DFT results

Compound	Space group	System	Functional	Remark	Result
palladium silicide (Pd2Si)	P-62m, no. 189	H interstitial (H_i), another low-energy site, H with 3 Pd and 1 Si neighbors, 1.66 Å from the nearest ideal Pd lattice position	DFT-r2SCAN	rough, from a coarse k-mesh	trace of the relaxation volume tensor 4.0 Å3
Ta single atom + V_S(top) in free-standing 1T-TiS2 monolayer	-	most stable binding configuration	r2SCAN+rVV10	the atom pulls one of the sheet's from its place	out-of-plane position relative to the sheet centre plane 1.30 Å; electrons lost by Ta according to Bader charge analysis 1.70 e; local magnetic moment on the Ta atom from Hirshfeld partitioning 0.09 Bohr magnetons; total magnetisation 5 Bohr magnetons; minimum Ta–S distance 2.27 Å; minimum Ta–Ti distance 2.64 Å
bare amorphous HfO2	-	etch step *HfBr3 + HBr(g) → *HfBr3-Br + H (on 1 O) (HBr splitting its H-Br bond; once the site has reacted with 3 HBr), 1.19 nm² cell	rev-vdW-DF2//r2SCAN+rVV10	not checked against measurements; one patch of a glass that a learned potential made	reactant adsorption energy before reaction (negative means binding) -0.24 eV
In-Zn-O in the amorphous phase (In:Zn at. ratio 1:3)	-	O atom (bonded to 2 In and 1 Zn; 3.08 Å from the defect) at an O vacancy holding one H (charge -1; as H on metal; the missing O was bonded to 1 In and 3 Zn; nearest metals Zn at 1.5 Å, Zn at 1.7 Å, Zn at 1.8 Å, Zn at 2.6 Å and Zn at 2.9 Å)	DFT-r2SCAN	not checked against measurements; a learned potential made the glass; metals trap two of the electrons, and in HSE06 such forms are almost never as stable as charge +1; without the cell's charged background, about 0.2 eV higher per unit of positive charge; with the core hole its sign may differ	O 1s BE shift (initial state only) vs. mean O BE of the defect-free film -0.53 eV; initial-state chemical shift of the O 1s XPS binding energy from the same atom's defect-free value -0.05 eV
gas-phase DEA pathway from B(SH)3 to the fragment anion SH⁻ and its neutral counterpart B(SH)2	-	-	B2GP-PLYP-D3(BJ)//ωB97X-D3(BJ)	not checked against measurements	thermodynamic threshold (T = 0 K) 2.07 eV
gas-phase dissociation RhCp(CO)(py)⁺ → RhCp(CO)⁺ + pyridine	-	py: pyridine	ωB97M-V//ωB97X-D3(BJ)	not checked against measurements	0 K dissociation energy 2.24 eV
Ni at the symmetric (10-11)[1-210] tilt GB in Ru (hcp)	-	sitting substitutionally on Ru positions, solute excess counted as 7.6 solute atoms per nm²	PBEsol + Landauer transport	the same calculation in r2SCAN missed its lab check on pure metals' clean boundaries; may not be converged	segregation-induced change in GB specific resistance 0.084 fΩ m²; area-specific resistance 0.368 fΩ m²; mean electron reflectance 37.3 %; specific Landauer conductance (per unit area) 1.013 ×10¹⁵ S/m²
amorphous indium gallium zinc oxide with an atomic ratio of In:Ga:Zn = 1:3:2	-	Zn atom (bonded to 4 O at 1.90 to 2.31 Å), quenched, defect-free, sample ID 3	LAK on r2SCAN geometries	such values missed their lab check; a learned potential made the glass	⁶⁷Zn quadrupolar coupling constant C_Q 50.3 MHz
bixbyite indium oxide	-	Hg-for-In substitution (Hg_In), charge -1, on the In site with 6 O at 2.13 to 2.23 Å, atom: In with 6 O at 2.12 to 2.21 Å, 3.4 Å from the defect	HSE06 ΔSCF on r2SCAN geometries	such values missed their lab check, which had only other elements	In 3d binding energy shift with respect to the corresponding site in the pristine bulk -0.45 eV; In 3d core-level shift with respect to the site-averaged pristine bulk value -0.49 eV
loss of a C atom from CNH2* to the Ni/Si-terminated NiSi(111) surface, leaving NH2* + C*	-	-	harmonic transition-state theory on r2SCAN+rVV10//rev-vdW-DF2	the same calculation in rev-vdW-DF2 missed its lab check on barriers	log10(k_f/s⁻¹) at 200 °C 4.7; log10(k_f/s⁻¹) at 300 °C 6.3; log10(k_f/s⁻¹) at 400 °C 7.5
bare Ir(111) surface	-	ordered monolayer of the thiol C4H10S (R-SH → RS* + ½ H2, R = butyl)	optB88-vdW on rev-vdW-DF2 geometries	not checked against measurements; a thicker slab probably binds a little more strongly; a small difference, which magnifies errors	incremental reaction energy per added molecule (3.93 → 4.49 nm⁻², negative if exothermic) -1.6 eV; incremental reaction energy per added molecule (4.49 → 5.24 nm⁻², negative if exothermic) -1.4 eV
aluminum antimonide (AlSb)	F-43m, no. 216	Lomer edge dislocation, Burgers vector 1/2⟨110⟩, line along ⟨110⟩, glide plane (001), core structure: 5/7 ring, dipole array with cores 22 Å apart	HSE06 on r2SCAN geometries	not checked against measurements; the crystal between the cell's cores is strongly sheared	mean line energy of the Al and Sb cores, including core and elastic contributions 0.891 eV/Å
phosphosilicate glass with one P to eight Si (modelled as Si32P4O74)	-	one H2O molecule, at one cell's bottleneck, in a ring of 6 Si, 1 P and 7 O atoms, centred 2.32 Å from the nearest atom of the undisturbed glass, closest contact H to O 2.05 Å, at the transition state	r2SCAN+rVV10	the glass is a bond-switching model; one of the path's saddles is unconfirmed, so the barrier may be too low	harmonic wavenumber ν̃ of the 7th highest guest mode in a rigid glass matrix 250 cm⁻¹; harmonic wavenumber ν̃ of the 8th highest guest mode in a rigid glass matrix 210 cm⁻¹
conversion of Ni(CH3C(O)CHC(CH2)O) to Ni plus CH3C(O)CHC(CH2)O (all adsorbed) on a NiSi2(111) slab terminated by Si atoms	-	-	harmonic transition-state theory on RPBE//rev-vdW-DF2	the saddle has no imaginary mode on a rigid slab; the surface itself rearranges; the barrier may be too low, as DFT didn't follow the whole path; an earlier saddle may be higher	log10(k_f/s⁻¹) at 200 °C 2.0; log10(k_f/s⁻¹) at 300 °C 3.8; log10(k_f/s⁻¹) at 400 °C 5.0; log10(k_rev/s⁻¹) at 300 °C, per site at unit coverages 3.9
diffusive transport of nitrogen along the Σ5[001](310) symmetric tilt GB in molybdenum (bcc)	-	-	DFT-PBEsol	the same calculation in r2SCAN missed its lab check	energy of N in the substitutional position above its ground-state configuration there 2.08 eV; interstitial nitrogen energy relative to the most stable nitrogen state there 0.00 eV
SiO2 on 4H-SiC(0001) and (000-1)	-	Si atom (bonded to 4 C at 1.80 to 1.87 Å; bonded to the added C; 3.5 Å into the 4H-SiC from the interface at the C face (000-1) of 4H-SiC) at interstitial C (charge +1; spin moment 1 μB; 5.3 Å into the 4H-SiC from the interface at the C face (000-1) of 4H-SiC) in a stack	PBEsol ΔSCF on HSE06 geometries	atoms' shifts narrowly missed their lab check; one small model of the interface; the frozen core made Si's shifts 12% too large in test molecules	initial-state term of the Si 2p XPS chemical shift, measured from the mean peak position within the 4H-SiC of the defect-free model 0.40 eV; Si 2p final-state shift with respect to the mean line in the interior of pristine 4H-SiC -0.04 eV